Calculated properties

B2 iron monosilicide, isolated As solute atom; r²SCAN; ΔH_sol(As on Si site): 2.12 eV; enthalpy of solution of As substituting for Si at the solubility limit: 2.25 eV; As_Si defect relaxation volume ΔV_rel: 5.7 Å^3